crystal & system & functional & remark & thermochemical threshold at 0 K [eV] \\
\hline
gas-phase ion-pair formation e⁻ + Si(NH2)(OMe) → Si(NH2)⁺ + OCH3⁻ + e⁻ & - & PBE0-D3(BJ)//ωB97X-D3(BJ) & not checked against measurements & 9.94 \\
dissociative electron capture by gaseous BF$_2$(OH$_2$) to form atomic fluorine and BF(OH$_2$)⁻ (a loose cluster of fragments) & - & B2GP-PLYP-D3(BJ)//ωB97X-D3(BJ) & not checked against measurements & 2.59 \\
gas-phase ion-pair dissociation e⁻ + RhOCl → RhO⁺ + Cl⁻ + e⁻ & - & CCSD(T)//ωB97X-D3(BJ) & not checked against measurements; some of this molecule's thresholds have a large triples correction & 8.43 \\
gas-phase ion-pair formation e⁻ + Al(OMe)3 → Al(OMe)2⁺ + OCH3⁻ + e⁻ & - & ωB97M-V//ωB97X-D3(BJ) & not checked against measurements & 10.17 \\
gas-phase dissociative ionization e⁻ + Zr(CF3)(OMe)3 → Zr(OMe)3⁺ + CF3 + 2 e⁻ & - & ωB97M-V//ωB97X-D3(BJ) & not checked against measurements & 9.21 \\
gas-phase dissociative ionization e⁻ + GeCl2(NMe3) → GeCl(NMe3)⁺ + Cl + 2 e⁻ & - & B2GP-PLYP-D3(BJ)//ωB97X-D3(BJ) & not checked against measurements & 10.07 \\
gas-phase ion-pair formation e⁻ + Mo(C4H6)(CO) → Mo(CO)⁻ + 1,3-C4H6⁺ + e⁻ & ligand: butadiene & B2GP-PLYP-D3(BJ)//ωB97X-D3(BJ) & not checked against measurements; the double hybrid and the other functionals disagree; a ground state's spin is unsure & 11.40 \\
gas-phase dissociative ionization e⁻ + ZnHMe → ZnMe + H⁺ + 2 e⁻ & - & PBE0-D3(BJ)//ωB97X-D3(BJ) & not checked against measurements & 16.86 \\
gas-phase dissociative ionization e⁻ + EtCOMe → CH3CH2CO⁺ + CH3 + 2 e⁻ & parent molecule: 2-butanone & B2GP-PLYP-D3(BJ)//ωB97X-D3(BJ) & this method's mean absolute error is over its lab check's limit & 10.18 \\
gas-phase dissociative electron attachment e⁻ + InMe(CF3) → In(CF3) + CH3⁻ & - & CCSD(T)//ωB97X-D3(BJ) & not checked against measurements & 0.82 \\
gas-phase ion-pair formation e⁻ + Ru(EtCp)(CO)2 → Ru(CO)2⁺ + EtCp⁻ + e⁻ & - & B2GP-PLYP-D3(BJ)//ωB97X-D3(BJ) & not checked against measurements & 10.31 \\
the gas-phase dissociative ionization e⁻ + SeO2F → SeO2 + F⁺ + 2 e⁻ & - & r2SCAN-D4//ωB97X-D3(BJ) & not checked against measurements & 19.59 \\
the gas-phase dissociative ionization e⁻ + HfCpMe2 → HfCpMe⁺ + CH3 + 2 e⁻ & - & CCSD(T)//ωB97X-D3(BJ) & not checked against measurements & 9.18 \\
gas-phase dissociative ionization e⁻ + MoCl2(PMe3) → MoCl(PMe3) + Cl⁺ + 2 e⁻ & - & B2GP-PLYP-D3(BJ)//ωB97X-D3(BJ) & not checked against measurements & 16.98 \\
gas-phase dissociative electron attachment e⁻ + Co(tmeda) → Co⁻ + tmeda & tmeda: tetramethylethylenediamine & PBE0-D3(BJ)//ωB97X-D3(BJ) & not checked against measurements; a ground state's spin is unsure & 0.11 \\
the gas-phase dissociative electron attachment e⁻ + Hf(NHMe)(OMe)3 → Hf(NHMe)(OMe)2 + OCH3⁻ & - & r2SCAN-D4//ωB97X-D3(BJ) & not checked against measurements & 3.47 \\